Relaxed structures from a DFT study of interstitial O near the interface of orthorhombic Hf0.5Zr0.5O2(100) on amorphous SiO2

They can include metastable forms and reference structures, such as a clean host or a free molecule. Learned potentials proposed many of the starting structures, and made any amorphous part.

A periodic cell (Hf25O175Si37Zr25, charge +1, net moment 1 μB), relaxed in HSE06:
262
Lattice="11.3069 0 0 0.0483 11.343 0 0 0 25.8547" pbc="T T T"
O 2.893 5.962 0.117
O 4.976 7.561 0.137
O 11.203 10.253 0.08
O 6.75 1.02 0.184
O 7.28 8.834 0.222
O 9.325 1.868 0.285
O 0.326 6.758 0.285
O 2.481 10.828 0.327
O 4.9 4.105 0.387
Hf 3.49 9.073 0.793
Hf 1.085 4.965 0.928
Zr 2.465 1.85 0.982
Zr 9.12 4.113 0.95
Zr 11.243 8.563 1.2
Zr 4.659 5.798 1.279
Zr 6.804 10.646 1.307
Hf 10.464 0.593 1.441
Hf 5.962 2.796 1.355
Hf 8.216 7.375 1.384
O 1.829 8.272 1.742
O 8.763 10.763 1.747
O 10.92 3.721 1.844
O 4.296 1.639 1.851
O 6.585 6.199 1.85
O 2.04 3.41 2.445
O 7.721 3.388 2.439
O 0.925 1.074 2.501
O 8.884 5.636 2.587
O 9.856 7.934 2.562
O 4.163 7.987 2.581
O 5.306 10.292 2.56
O 6.621 1.139 2.731
O 3.218 5.615 2.65
O 2.639 10.22 2.727
O 10.957 10.221 2.712
O 0.694 6.142 2.939
O 7.419 8.753 2.888
O 5.306 4.071 2.991
O 9.83 1.65 3.111
O 3.017 11.285 3.347
Zr 0.279 2.889 3.618
Zr 2.416 7.341 3.574
Zr 7.055 5.16 3.665
Zr 9.178 9.7 3.722
Zr 4.927 0.732 3.759
Hf 8.051 1.894 4.047
Hf 3.447 4.119 4.04
Hf 10.298 6.319 4.021
Hf 5.599 8.678 3.966
Hf 1.028 10.912 4.11
O 3.608 2.066 4.542
O 10.335 4.256 4.52
O 5.833 6.611 4.453
O 1.206 8.794 4.487
O 8.094 11.158 4.537
O 0.46 1.356 5.083
O 7.316 3.612 5.067
O 2.755 5.867 5.106
O 9.561 8.128 5.052
O 5.032 10.448 5.087
O 1.705 3.577 5.228
O 8.479 5.865 5.223
O 3.934 8.155 5.228
O 6.24 1.355 5.345
O 10.685 10.419 5.304
O 6.979 8.892 5.632
O 4.72 4.344 5.71
O 0.167 6.547 5.728
O 9.178 2.071 5.796
O 2.372 11.092 5.769
Zr 2.319 1.828 6.307
Zr 9.115 4.138 6.324
Zr 4.572 6.414 6.274
Zr 0.072 8.629 6.295
Zr 6.873 10.918 6.338
Hf 8.111 7.47 6.592
Hf 3.633 9.738 6.64
Hf 10.36 0.693 6.685
Hf 5.857 2.95 6.695
Hf 1.371 5.169 6.665
O 6.421 6.291 7.105
O 1.918 8.586 7.127
O 4.143 1.786 7.202
O 10.954 4.023 7.181
O 8.68 10.889 7.202
O 0.837 1.181 7.63
O 9.886 7.992 7.64
O 7.628 3.486 7.726
O 3.153 5.711 7.678
O 5.411 10.282 7.676
O 8.769 5.74 7.842
O 4.271 8.034 7.849
O 11.031 10.255 7.843
O 1.999 3.438 7.936
O 6.525 1.211 7.983
O 0.762 6.311 8.337
O 7.514 8.629 8.298
O 9.78 1.806 8.441
O 5.246 4.007 8.42
O 3.074 10.866 8.383
Zr 6.946 5.269 8.925
Zr 2.508 7.468 8.886
Zr 9.225 9.768 8.909
Zr 4.756 0.682 8.987
Zr 0.198 2.928 8.973
Hf 10.218 6.45 9.19
Hf 1.222 10.861 9.167
Hf 5.704 8.75 9.298
Hf 7.935 1.969 9.373
Hf 3.428 4.075 9.367
O 1.217 8.804 9.65
O 5.707 6.657 9.676
O 10.319 4.393 9.832
O 3.542 2.009 10.005
O 8.31 11.321 9.977
O 0.637 1.256 10.12
O 9.613 8.188 10.227
O 2.737 5.866 10.252
O 5.167 10.509 10.262
O 7.308 3.75 10.408
O 8.42 6.011 10.4
O 10.72 10.413 10.375
O 3.901 8.241 10.532
O 6.201 1.492 10.632
O 1.614 3.582 10.627
O 7.045 9.004 10.92
O 4.673 4.353 11.045
O 11.323 6.59 11.013
O 2.263 10.882 11.121
O 9.158 2.251 11.155
Zr 4.455 6.45 11.449
Zr 2.177 1.581 11.531
Zr 9.043 4.316 11.505
Zr 0.141 8.701 11.453
Hf 9.991 0.447 11.68
Zr 6.747 11.001 11.695
Hf 8.241 7.6 11.837
Hf 1.232 5.302 11.865
Hf 5.902 3.085 12.119
O 6.386 6.434 12.144
O 1.835 8.274 12.275
Hf 3.358 9.549 12.325
O 10.866 4.024 12.524
O 0.275 1.516 12.604
O 8.459 11.162 12.6
O 3.013 5.846 12.832
O 9.9 8.22 12.876
O 10.968 10.363 12.949
O 3.466 1 12.968
O 8.777 5.848 12.989
O 6.078 1.304 13.135
O 5.181 10.425 13.088
O 7.446 3.861 13.22
O 4.62 7.792 13.168
O 1.889 3.3 13.28
Si 0.275 2.897 13.422
O 7.291 8.344 13.511
O 4.519 3.44 13.564
Si 6.11 7.295 13.561
Si 4.793 0.534 13.789
O 0.811 5.879 13.779
Si 10.345 9.306 14.026
Si 7.808 5.201 14.144
O 2.714 9.886 14.181
Si 2.289 6.147 14.328
Si 3.162 3.527 14.393
O 6.489 6.08 14.603
O 0.322 8.741 14.806
O 11.018 2.666 14.864
O 9.216 9.606 15.138
O 2.899 4.908 15.175
O 2.552 7.466 15.191
Si 1.886 8.947 15.184
O 4.757 0.682 15.411
O 2.864 2.366 15.479
O 8.682 5 15.478
O 0.349 0.274 15.991
Si 11.047 1.747 16.193
Si 4.097 1.834 16.377
O 9.535 7.347 16.437
O 5.058 3.144 16.542
O 9.498 1.562 16.6
Si 9.228 8.931 16.629
Si 9.412 5.765 16.718
O 1.796 9.55 16.7
O 10.8 4.994 17.034
Si 0.554 10.479 17.159
O 0.54 2.612 17.295
O 7.491 3.048 17.342
O 7.803 9.121 17.424
O 10.465 9.66 17.399
Si 6.033 3.564 17.761
O 3.664 1.393 17.879
Si 8.701 2.15 17.871
Si 11.087 3.793 18.098
O 6.092 5.141 18.143
O 8.631 5.566 18.099
O 0.867 11.292 18.524
O 8.104 0.92 18.71
O 9.743 3.085 18.696
Si 7.091 8.888 18.889
Si 7.335 5.788 18.996
O 5.545 2.735 19.057
O 5.477 9.045 19.167
Si 4.24 1.833 19.349
O 0.694 4.302 19.298
O 7.311 7.355 19.302
O 1.3 6.867 19.676
O 7.807 9.923 19.901
Si 8.463 0.023 19.997
Si 0.327 10.908 19.997
O 4.683 0.516 20.145
O 0.572 9.336 20.116
O 10.082 11.202 20.127
Si 1.161 5.401 20.348
O 3.291 2.641 20.402
O 7.468 5.009 20.398
O 3.101 8.688 20.402
Si 1.573 8.188 20.574
Si 4.705 8.768 20.585
O 2.605 5.058 20.957
O 1.002 0.407 21.154
O 5.073 4.349 21.234
O 7.988 0.823 21.292
O 5.216 7.415 21.319
Si 3.565 3.878 21.443
O 0.138 5.489 21.607
Si 4.682 0.13 21.718
Si 6.596 4.572 21.677
O 5.066 9.906 21.685
O 1.118 7.859 22.103
O 7.218 3.208 22.251
O 3.266 0.369 22.408
Si 7.236 1.616 22.436
Si 1.694 0.609 22.578
O 5.745 1.013 22.555
O 6.558 5.743 22.802
Si 0.446 6.548 22.794
Si 5.498 6.966 22.844
O 3.378 3.616 23.041
O 1.403 2.078 23.196
O 4.124 6.553 23.581
O 10.411 6.735 23.668
O 6.173 8.182 23.707
O 1.207 10.89 23.694
O 8.084 1.368 23.799
O 1.605 6.05 23.804
Si 2.518 2.809 24.15
Si 2.841 6.783 24.552
O 3.33 1.719 25.017
O 2.667 8.341 24.97
Si 5.922 8.626 25.214
Si 7.938 1.859 25.299
Si 10.191 6.412 25.252
Si 1.145 11.079 25.278
O 1.882 3.546 25.512
O 10.681 4.767 25.516
O 7.453 3.365 25.662
O 5.2 10.013 25.668
O 0.64 1.196 25.84
O 8.646 5.877 25.817
O 9.683 7.961 25.851

A periodic cell (Hf25O175Si37Zr25), relaxed in HSE06:
262
Lattice="11.3069 0 0 0.0483 11.343 0 0 0 25.8547" pbc="T T T"
O 0.721 1.016 0.046
O 2.913 5.924 0.124
O 6.741 1.085 0.223
O 4.993 7.522 0.215
O 9.331 1.938 0.254
O 0.364 6.831 0.307
O 7.258 8.872 0.269
O 4.936 4.13 0.383
Hf 3.32 9.028 0.696
Zr 9.141 4.144 0.949
Hf 1.123 5.003 0.975
Zr 11.281 8.773 0.998
Zr 2.457 1.806 1.098
Zr 4.705 5.797 1.314
Zr 6.813 10.691 1.305
Hf 5.972 2.837 1.402
Hf 8.284 7.417 1.394
Hf 10.429 0.688 1.469
O 2.917 10.963 1.639
O 10.931 3.685 1.831
O 4.297 1.772 1.933
O 6.644 6.219 1.86
O 1.789 8.305 1.854
O 8.715 10.86 1.882
O 7.74 3.424 2.449
O 0.907 1.178 2.547
O 2.05 3.461 2.484
O 9.971 8.001 2.502
O 8.937 5.676 2.582
O 4.137 8.104 2.594
O 5.482 10.292 2.636
O 11.046 10.293 2.604
O 3.24 5.675 2.664
O 6.543 1.201 2.787
O 5.318 4.16 2.993
O 0.721 6.057 2.958
O 7.515 8.673 2.964
O 3.03 10.961 3.065
O 9.8 1.703 3.161
Zr 0.269 2.951 3.646
Zr 2.447 7.405 3.587
Zr 4.796 0.686 3.736
Zr 7.093 5.202 3.66
Zr 9.244 9.74 3.685
Hf 3.445 4.16 4.034
Hf 10.336 6.374 3.987
Hf 5.629 8.682 3.963
Hf 1.137 10.983 4.042
Hf 8.004 1.895 4.063
O 3.563 2.093 4.542
O 10.324 4.307 4.539
O 5.829 6.609 4.458
O 1.261 8.88 4.481
O 8.112 11.161 4.571
O 9.591 8.165 5.04
O 0.488 1.379 5.079
O 7.308 3.634 5.076
O 2.772 5.886 5.121
O 5.041 10.432 5.106
O 1.698 3.621 5.249
O 8.488 5.905 5.218
O 3.954 8.155 5.243
O 10.723 10.46 5.246
O 6.196 1.355 5.358
O 4.713 4.346 5.725
O 0.206 6.604 5.711
O 6.971 8.894 5.67
O 2.474 11.157 5.662
O 9.173 2.1 5.812
Zr 2.328 1.87 6.297
Zr 9.117 4.166 6.313
Zr 4.587 6.42 6.272
Zr 0.087 8.682 6.253
Zr 6.874 10.931 6.317
Hf 10.367 0.707 6.645
Hf 8.131 7.494 6.583
Hf 3.652 9.752 6.62
Hf 5.864 2.96 6.687
Hf 1.378 5.207 6.658
O 6.437 6.308 7.111
O 1.926 8.628 7.125
O 4.144 1.821 7.221
O 10.956 4.056 7.183
O 8.689 10.908 7.204
O 0.841 1.192 7.606
O 9.903 8.02 7.633
O 7.633 3.506 7.734
O 3.157 5.732 7.688
O 5.415 10.298 7.685
O 8.782 5.76 7.841
O 11.043 10.277 7.815
O 2 3.46 7.946
O 4.276 8.054 7.858
O 6.531 1.226 7.994
O 0.769 6.338 8.34
O 7.529 8.642 8.321
O 9.79 1.819 8.442
O 5.253 4.032 8.428
O 3.072 10.901 8.353
Zr 6.95 5.288 8.916
Zr 2.514 7.489 8.877
Zr 9.238 9.788 8.887
Zr 4.758 0.698 8.974
Zr 0.197 2.946 8.957
Hf 1.226 10.88 9.143
Hf 10.223 6.476 9.179
Hf 5.71 8.768 9.294
Hf 7.943 1.986 9.361
Hf 3.434 4.095 9.361
O 1.222 8.824 9.647
O 5.709 6.675 9.685
O 10.33 4.415 9.834
O 3.557 2.027 10.02
O 8.324 11.335 9.993
O 0.665 1.276 10.098
O 9.615 8.209 10.227
O 2.741 5.885 10.255
O 5.165 10.527 10.262
O 7.313 3.763 10.407
O 8.425 6.028 10.397
O 10.73 10.435 10.359
O 3.902 8.261 10.547
O 6.212 1.506 10.641
O 1.62 3.598 10.638
O 7.034 9.017 10.941
O 11.328 6.61 11.01
O 9.166 2.267 11.149
O 4.674 4.367 11.055
O 2.268 10.892 11.112
Zr 0.141 8.72 11.439
Zr 2.18 1.594 11.52
Zr 9.048 4.329 11.492
Zr 4.459 6.464 11.45
Hf 9.967 0.454 11.665
Zr 6.739 11.014 11.696
Hf 8.238 7.609 11.83
Hf 1.23 5.314 11.858
Hf 5.899 3.089 12.109
O 6.392 6.433 12.149
O 1.828 8.293 12.281
Hf 3.351 9.565 12.314
O 10.867 4.032 12.526
O 0.266 1.521 12.584
O 8.448 11.182 12.614
O 3.008 5.855 12.832
O 9.902 8.219 12.869
O 10.952 10.37 12.941
O 3.447 0.989 12.98
O 8.78 5.849 12.986
O 6.056 1.308 13.145
O 5.175 10.423 13.091
O 7.445 3.855 13.211
O 4.625 7.781 13.184
O 1.884 3.29 13.296
Si 0.268 2.894 13.413
O 7.298 8.336 13.523
O 4.515 3.436 13.57
Si 6.118 7.287 13.567
Si 4.777 0.528 13.796
O 0.809 5.881 13.782
Si 10.337 9.307 14.015
Si 7.814 5.189 14.132
O 2.715 9.886 14.188
Si 2.287 6.149 14.327
Si 3.16 3.523 14.4
O 6.504 6.071 14.61
O 0.313 8.754 14.807
O 10.998 2.65 14.852
O 9.201 9.588 15.13
O 2.9 4.91 15.176
O 2.538 7.466 15.199
Si 1.879 8.951 15.184
O 4.73 0.653 15.424
O 2.873 2.374 15.505
O 8.696 4.953 15.459
O 0.322 0.258 15.966
Si 11.05 1.742 16.187
Si 4.085 1.802 16.403
O 9.527 7.311 16.411
O 9.514 1.563 16.641
O 5.094 3.069 16.588
Si 9.207 8.892 16.608
Si 9.417 5.728 16.696
O 1.772 9.552 16.706
O 10.815 4.985 17.037
Si 0.507 10.463 17.14
O 0.569 2.611 17.268
O 7.783 9.062 17.411
O 10.435 9.621 17.392
O 7.515 2.981 17.461
Si 6.039 3.472 17.832
O 3.628 1.374 17.908
Si 8.765 2.12 17.952
Si 11.143 3.792 18.098
O 8.616 5.517 18.06
O 6.072 5.057 18.18
O 0.752 11.312 18.494
O 9.818 3.079 18.737
O 8.236 0.871 18.806
Si 7.123 8.825 18.9
Si 7.338 5.718 18.984
O 5.538 2.625 19.115
O 5.533 9.033 19.243
O 0.784 4.316 19.267
O 7.305 7.282 19.289
Si 4.19 1.779 19.4
O 1.389 6.863 19.703
O 7.919 9.816 19.89
Si 0.361 10.93 20.012
O 0.716 9.379 20.139
Si 8.56 11.275 20.084
O 4.52 0.433 20.205
O 10.123 11.132 20.329
O 7.507 4.923 20.369
Si 1.227 5.389 20.361
O 3.303 2.632 20.466
O 3.187 8.645 20.471
Si 1.65 8.181 20.613
Si 4.782 8.741 20.673
O 1.095 0.551 21.031
O 2.638 5.023 21.038
O 5.108 4.331 21.3
O 7.879 0.651 21.357
O 5.301 7.39 21.396
Si 3.603 3.844 21.535
O 0.165 5.482 21.586
Si 6.656 4.517 21.675
Si 4.584 0.082 21.793
O 5.115 9.895 21.765
O 1.156 7.84 22.121
O 7.256 3.126 22.2
O 3.159 0.203 22.523
Si 1.604 0.635 22.549
Si 7.167 1.547 22.455
O 5.631 1.049 22.565
O 6.726 5.704 22.777
Si 0.512 6.506 22.801
Si 5.606 6.871 22.9
O 3.443 3.504 23.12
O 1.415 2.085 23.233
O 0.77 10.985 23.489
O 4.286 6.258 23.596
O 10.49 6.715 23.679
O 8.008 1.334 23.825
O 1.694 5.952 23.751
O 6.183 8.106 23.795
Si 2.546 2.723 24.242
Si 2.975 6.624 24.492
O 2.943 8.197 24.742
O 3.289 1.576 25.105
Si 0.598 10.969 25.08
Si 7.921 1.908 25.303
Si 10.25 6.442 25.272
Si 5.882 8.609 25.284
O 1.906 3.492 25.573
O 10.742 4.807 25.554
O 7.463 3.419 25.653
O 5.116 9.986 25.7
O 8.699 5.904 25.822
O 9.698 7.998 25.792
O 1.51 9.838 25.767
O 10.488 10.515 25.757

A periodic cell (Hf25O175Si37Zr25), relaxed in HSE06:
262
Lattice="11.3069 0 0 0.0483 11.343 0 0 0 25.8547" pbc="T T T"
O 8.681 5.905 0
O 2.913 5.942 0.122
O 9.757 7.977 0.092
O 6.731 1.071 0.186
O 4.999 7.621 0.195
O 7.316 8.848 0.232
O 11.278 10.172 0.168
O 9.31 1.839 0.267
O 4.942 4.172 0.396
O 0.396 6.742 0.378
O 2.522 10.91 0.369
Hf 1.118 4.856 0.799
Zr 9.112 4.103 0.949
Zr 2.442 1.785 0.953
Hf 3.633 9.272 0.971
Hf 5.92 2.796 1.35
Zr 4.635 5.844 1.336
Zr 6.848 10.69 1.299
Hf 8.225 7.405 1.405
Zr 0.042 8.51 1.367
Hf 10.477 0.599 1.451
O 10.909 3.519 1.717
O 4.261 1.655 1.801
O 8.801 10.776 1.778
O 6.576 6.239 1.883
O 1.982 8.598 1.917
O 2.058 3.412 2.363
O 7.66 3.354 2.425
O 5.303 10.177 2.405
O 0.93 1.106 2.477
O 8.838 5.602 2.609
O 9.804 7.947 2.618
O 4.296 7.964 2.631
O 3.096 5.718 2.675
O 6.494 1.066 2.76
O 0.369 5.539 2.763
O 11.034 10.229 2.754
O 7.462 8.789 2.926
O 5.232 4.154 2.969
O 9.787 1.627 3.133
O 0.682 6.885 3.107
O 3.025 10.871 3.133
Zr 0.235 2.891 3.58
Zr 4.604 0.591 3.651
Zr 7.014 5.155 3.659
Zr 2.631 7.53 3.701
Zr 9.261 9.745 3.748
Hf 7.951 1.853 4.033
Hf 3.38 4.171 4.011
Hf 5.713 8.686 3.986
Hf 1.26 10.952 4.028
Hf 10.182 6.291 4.088
O 3.517 2.097 4.488
O 10.241 4.201 4.539
O 5.843 6.608 4.495
O 1.341 8.902 4.583
O 8.091 11.147 4.556
O 0.505 1.365 5.04
O 7.277 3.606 5.062
O 2.753 5.928 5.139
O 9.561 8.153 5.099
O 5.087 10.413 5.054
O 1.656 3.647 5.201
O 8.451 5.874 5.252
O 3.995 8.165 5.278
O 10.72 10.425 5.305
O 6.185 1.352 5.354
O 4.676 4.34 5.704
O 6.993 8.885 5.685
O 9.13 2.044 5.801
O 0.123 6.537 5.751
O 2.484 11.191 5.771
Zr 2.302 1.889 6.286
Zr 9.098 4.097 6.33
Zr 4.587 6.399 6.31
Zr 0.081 8.669 6.28
Zr 6.86 10.96 6.313
Hf 10.366 0.68 6.631
Hf 8.126 7.487 6.63
Hf 3.646 9.762 6.641
Hf 5.837 2.941 6.665
Hf 1.357 5.202 6.671
O 6.428 6.299 7.134
O 4.125 1.814 7.209
O 10.943 4.029 7.181
O 1.93 8.616 7.155
O 8.681 10.891 7.21
O 0.827 1.198 7.606
O 7.605 3.488 7.732
O 3.149 5.725 7.706
O 9.9 8.011 7.672
O 5.407 10.297 7.668
O 11.041 10.267 7.84
O 1.989 3.461 7.933
O 8.771 5.741 7.863
O 4.275 8.045 7.879
O 6.519 1.218 7.99
O 7.523 8.628 8.342
O 9.773 1.821 8.439
O 5.237 4.032 8.42
O 0.763 6.327 8.357
O 3.078 10.872 8.401
Zr 6.941 5.273 8.93
Zr 2.509 7.489 8.896
Zr 9.234 9.789 8.901
Zr 4.747 0.699 8.976
Zr 0.184 2.935 8.957
Hf 10.213 6.47 9.197
Hf 1.223 10.876 9.158
Hf 5.705 8.762 9.304
Hf 7.933 1.978 9.362
Hf 3.424 4.096 9.36
O 5.708 6.669 9.7
O 1.217 8.823 9.667
O 10.32 4.406 9.84
O 3.541 2.026 10.008
O 8.307 11.332 9.994
O 0.649 1.27 10.11
O 9.607 8.209 10.249
O 2.738 5.883 10.269
O 5.176 10.527 10.254
O 7.31 3.758 10.416
O 8.419 6.024 10.415
O 10.722 10.433 10.375
O 6.198 1.51 10.635
O 1.61 3.598 10.63
O 3.901 8.258 10.561
O 11.322 6.606 11.023
O 7.026 9.011 10.957
O 4.672 4.363 11.052
O 2.265 10.895 11.131
O 9.158 2.263 11.158
Zr 2.178 1.6 11.52
Zr 9.049 4.327 11.504
Zr 4.463 6.459 11.46
Zr 0.134 8.718 11.455
Hf 9.977 0.46 11.68
Zr 6.746 11.016 11.688
Hf 8.238 7.609 11.847
Hf 1.234 5.315 11.861
Hf 5.908 3.097 12.111
O 6.391 6.428 12.165
O 1.824 8.29 12.295
Hf 3.35 9.557 12.321
O 10.867 4.036 12.53
O 0.27 1.528 12.604
O 8.454 11.172 12.613
O 3.01 5.858 12.839
O 9.902 8.225 12.889
O 3.464 1.024 12.969
O 8.785 5.853 12.998
O 10.962 10.376 12.954
O 6.078 1.315 13.133
O 5.173 10.436 13.08
O 7.454 3.861 13.229
O 4.626 7.786 13.193
O 1.896 3.312 13.273
Si 0.283 2.909 13.419
O 7.297 8.334 13.541
O 4.53 3.455 13.573
Si 6.116 7.287 13.581
Si 4.79 0.546 13.777
O 0.808 5.887 13.784
Si 10.344 9.316 14.028
Si 7.819 5.2 14.149
O 2.72 9.896 14.192
Si 2.284 6.157 14.331
Si 3.165 3.541 14.387
O 6.501 6.071 14.624
O 0.319 8.764 14.822
O 11.056 2.694 14.877
O 9.211 9.608 15.142
O 2.896 4.917 15.178
O 2.542 7.473 15.203
Si 1.888 8.96 15.189
O 4.759 0.688 15.402
O 2.864 2.378 15.475
O 8.703 4.999 15.482
O 0.371 0.295 15.993
Si 11.073 1.769 16.199
Si 4.095 1.835 16.364
O 9.545 7.348 16.459
O 9.518 1.576 16.586
O 5.054 3.144 16.551
Si 9.232 8.934 16.629
Si 9.421 5.763 16.728
O 1.798 9.562 16.71
O 10.809 5 17.068
Si 0.555 10.495 17.158
O 0.547 2.626 17.322
O 7.492 3.025 17.333
O 7.805 9.118 17.423
O 10.462 9.679 17.394
Si 6.039 3.538 17.768
O 3.662 1.372 17.859
Si 8.709 2.135 17.86
Si 11.078 3.794 18.132
O 8.627 5.547 18.099
O 6.096 5.11 18.175
O 0.844 11.32 18.524
O 8.135 0.886 18.688
O 9.731 3.072 18.704
Si 7.09 8.874 18.884
O 5.566 2.675 19.048
Si 7.343 5.773 19.01
O 5.474 9.002 19.153
Si 4.245 1.792 19.329
O 7.328 7.344 19.297
O 0.639 4.291 19.371
O 1.316 6.833 19.699
O 7.785 9.917 19.901
Si 8.465 0.005 19.994
O 0.591 9.294 20.006
Si 0.323 10.867 19.985
O 4.664 0.465 20.12
O 10.077 11.143 20.15
O 3.301 2.613 20.371
O 7.489 5.021 20.424
Si 1.155 5.386 20.404
O 3.116 8.667 20.409
Si 1.581 8.178 20.557
Si 4.722 8.733 20.585
O 2.61 5.022 20.962
O 1.007 0.3 21.175
O 5.086 4.334 21.181
O 7.992 0.833 21.271
O 5.234 7.39 21.333
Si 3.586 3.845 21.413
Si 4.694 0.086 21.698
Si 6.59 4.569 21.683
O 0.172 5.521 21.689
O 5.122 9.874 21.665
O 1.094 7.925 22.086
O 7.212 3.202 22.246
O 3.279 0.27 22.396
Si 7.23 1.61 22.423
O 5.737 1.008 22.511
Si 1.711 0.51 22.593
O 6.522 5.714 22.826
Si 0.467 6.626 22.845
Si 5.505 6.975 22.877
O 3.423 3.563 23.001
O 1.45 2.003 23.15
O 4.121 6.64 23.622
O 10.442 6.813 23.73
O 6.223 8.168 23.729
O 1.236 10.81 23.727
O 8.058 1.354 23.791
O 1.635 6.192 23.859
Si 2.573 2.729 24.097
Si 2.875 6.897 24.645
O 3.392 1.683 24.988
O 2.728 8.426 25.141
Si 5.947 8.649 25.227
Si 7.931 1.877 25.287
Si 10.235 6.461 25.317
Si 1.166 11.011 25.315
O 1.884 3.48 25.402
O 10.686 4.792 25.492
O 7.476 3.393 25.635
O 5.279 10.078 25.6
O 0.614 1.146 25.793
